Calculated properties

formula  system  theory  remark  result
clean Co(0001) surface  surface Co atom (bonded to 9 Co, and to Si of the adsorbate; level with the adsorbate-free surface's top heavy atom; one of 3 alike) beside the adsorbed product of the step SiHMe3 → SiMe3* + H*, adsorbate coverage of 1.19 per nm²  r²SCAN on r²SCAN+rVV10 geometries  the product may have lower forms  ground-state Bader charge of Co -0.02 e; Bader atomic charge q(Co) in the core-hole final state, hole charge counted -0.11 e; ground-state spin moment on the cobalt atom 1.78 Bohr magnetons; local spin magnetic moment on Co in the core-hole state 0.46 Bohr magnetons
bare Pt(111)  Co atom (in C11H10Co2O5; bonded to 4 C, and to Pt of the surface) of the adsorbed product of the step CCTBA → CO* + C11H10Co2O5* (CCTBA dissociates at its Co-C bond), coverage 0.94 per nm²  r²SCAN on r²SCAN+rVV10 geometries  the program warned about the relaxation's electronic state; the product may have lower forms  ground-state Bader charge of Co 0.60 e; Bader atomic charge q(Co) in the core-hole final state, hole charge counted 0.43 e; adsorbate Bader electron gain in the core-hole state (overstates charge transfer) 1.02
clean CoSi2(111) surface with Si–Co–Si trilayer termination  surface Co atom (bonded to 7 Si, and to N of the adsorbate; 0.4 Å below the adsorbate-free surface's top heavy atom) beside intact adsorbed benzotriazole, adsorbate coverage of 0.91 per nm²  r²SCAN on r²SCAN+rVV10 geometries  -  ground-state Bader charge of Co -0.60 e; Bader atomic charge q(Co) in the core-hole final state, hole charge counted -0.41 e
β-Si3N4(0001) termination carrying 6.0 NH2 + 6.0 NH per nm²  Co atom (in a molecule with no bond to the surface; bonded to 5 C and Co; one of 2 alike) of intact adsorbed dicobalt hexacarbonyl tert-butylacetylene, adsorbate coverage of 0.67 per nm²  r²SCAN on r²SCAN+rVV10 geometries  less sure, as electrons probably drifted into a level that the hole pulls down  Bader atomic charge q(Co) in the core-hole final state, hole charge counted 0.39 e; adsorbate Bader electron gain in the core-hole state (overstates charge transfer) 0.11